At the r²SCAN+U level, strontium calcium iron oxide (SrCaFeO4) (I4mm, no. 107) shows a 400–700 nm absorption cross section per volume of a sphere in water in the small-particle limit of 8.0 μm²/μm³ and a 700–1350 nm absorption cross section per volume of a sphere in water in the small-particle limit of 17 μm²/μm³.
At the DFT-r2SCAN level, Pt5CuZn6 (Cmmm) shows a 400–700 nm absorption cross section per volume of a sphere in water in the small-particle limit of 22 μm²/μm³ and a 700–1350 nm absorption cross section per volume of a sphere in water in the small-particle limit of 4.8 μm²/μm³.
At the DFT-r2SCAN level, magnesium cobalt boride (Mg2Co5B4) (Fmmm, no. 69) shows a 400–700 nm absorption cross section per volume of a sphere in water in the small-particle limit of 16 μm²/μm³ and a 700–1350 nm absorption cross section per volume of a sphere in water in the small-particle limit of 5.3 μm²/μm³.
According to DFT-r2SCAN, the Cu-Ga compound Cu8Ga3 (C2/m, no. 12) has a 400–700 nm absorption cross section per volume of a sphere in water in the small-particle limit of 22 μm²/μm³ and a 700–1350 nm absorption cross section per volume of a sphere in water in the small-particle limit of 2.0 μm²/μm³.
According to DFT-r2SCAN, the Ag-Zn compound Ag5Zn3 (Cmmm, no. 65) has a 400–700 nm absorption cross section per volume of a sphere in water in the small-particle limit of 21 μm²/μm³ and a 700–1350 nm absorption cross section per volume of a sphere in water in the small-particle limit of 0.79 μm²/μm³.
According to DFT-r2SCAN, the La-Y-Cu compound La4YCu5 (P4/mmm, no. 123) has a 400–700 nm absorption cross section per volume of a sphere in water in the small-particle limit of 22 μm²/μm³ and a 700–1350 nm absorption cross section per volume of a sphere in water in the small-particle limit of 7.6 μm²/μm³.
According to DFT-r2SCAN, niobium gallium silicide (Nb5GaSi2) (I4/mcm, no. 140) has a 400–700 nm absorption cross section per volume of a sphere in water in the small-particle limit of 12 μm²/μm³ and a 700–1350 nm absorption cross section per volume of a sphere in water in the small-particle limit of 4.7 μm²/μm³.
According to DFT-r2SCAN, the Ba-Pt-Cu compound BaPtCu (P-6m2, no. 187) has a 400–700 nm absorption cross section per volume of a sphere in water in the small-particle limit of 14 μm²/μm³ and a 700–1350 nm absorption cross section per volume of a sphere in water in the small-particle limit of 7.1 μm²/μm³.
According to DFT-r2SCAN, yttrium silver gold silicide (YAgAuSi2) (I-4m2, no. 119) has a 400–700 nm absorption cross section per volume of a sphere in water in the small-particle limit of 15 μm²/μm³ and a 700–1350 nm absorption cross section per volume of a sphere in water in the small-particle limit of 6.4 μm²/μm³.
At the DFT-r2SCAN level, the Ca-Y-Al compound CaY2Al2 (P4/mbm, no. 127) shows a 400–700 nm absorption cross section per volume of a sphere in water in the small-particle limit of 29 μm²/μm³ and a 700–1350 nm absorption cross section per volume of a sphere in water in the small-particle limit of 5.2 μm²/μm³.
At the DFT-r2SCAN level, the Ba-Sr-Au-Zn compound BaSrAuZn (Amm2, no. 38) shows a 400–700 nm absorption cross section per volume of a sphere in water in the small-particle limit of 39 μm²/μm³ and a 700–1350 nm absorption cross section per volume of a sphere in water in the small-particle limit of 6.3 μm²/μm³.
According to DFT-r2SCAN, the La-Y-Ag compound La3YAg2 (Pmc2_1, no. 26) has a 400–700 nm absorption cross section per volume of a sphere in water in the small-particle limit of 22 μm²/μm³ and a 700–1350 nm absorption cross section per volume of a sphere in water in the small-particle limit of 4.6 μm²/μm³.